Computed values

| Compound | Space group | System | Method | Remark | Result |
|---|---|---|---|---|---|
| alpha-Al2O3 | R-3c | Si on Al's site next to a vacancy of Al, charge -2, atom: O with 1 Si at 1.76 Å and 2 Al at 1.80 to 1.81 Å, 1.8 Å from the defect | r²SCAN ΔSCF | such values missed their lab check | O 1s core-level shift relative to the perfect crystal -0.89 eV; initial-state contribution to the O 1s core-level shift relative to the perfect crystal -1.02 eV; ΔEB(O 1s) due to final-state effects (vs. the pristine host) 0.13 eV |
| Ru monomer on bare MgO(100) | - | - | rev-vdW-DF2 | the same calculation in r2SCAN+rVV10 missed its lab check on barriers; assumes that the spin changes freely along the path | surface migration energy by the hopping mechanism, easiest direction 0.563 eV |